According to GGA-PBEsol, neutral Co on the Ti site (Co_Ti) (12-fold site) in Ti2NbCo3 (Imma, No. 74) (24 atoms/cell) has a density of states within about 0.4 eV of the Fermi level of 0.934 states/eV per atom, a spin polarisation near the Fermi level of 2.47 %, a net spin moment of the cell of 2.869 μB and a largest spin moment on one atom of 0.818 μB.